Fe$_{5}$Co$_{5}$Al$_{6}$Si$_{4}$ (space group P4/m) | r²SCAN | average volume per atom 11 A^3/atom
PmPd$_{2}$In (space group Fm$\bar{3}$m) | r²SCAN | average volume per atom 20 A^3/atom
Sc$_{4}$SiSe$_{3}$ (space group I4/mmm) | r²SCAN | average volume per atom 20 A^3/atom
Ir$_{6}$Sn$_{5}$Bi (space group P31m) | r²SCAN | average volume per atom 20 A^3/atom